r²SCAN predicts that SrZn₂Al₆ in P4/mmm, #123 has a permittivity at 633 nm (ε1) of -20 and a permittivity at 633 nm (ε2) of 43.

r²SCAN+U predicts that NaFeCr2O8 in C2/m has a nearest neighbours (Cr–O) of 1.59 Å, a nearest neighbours (Fe–O) of 1.99 Å and a nearest neighbours (Na–O) of 2.41 Å.

r²SCAN+rVV10 shifted to the HSE06 gap predicts that BaMg2P2 in P-3m1 has a refractive index at long wavelengths of 2.67, an electronic permittivity of 7.14, a refractive index at 589 nm of 3.04, a birefringence at long wavelengths of 0.058, a birefringence at 589 nm of 0.072 and an onset of direct absorption at 1 per μm of 2.49 eV.

r²SCAN gives Y₄Mg₃Ir₂ in P2/m, #10 a resistivity times mean free path along worst axis of 20.9 ×10⁻¹⁶ Ω m².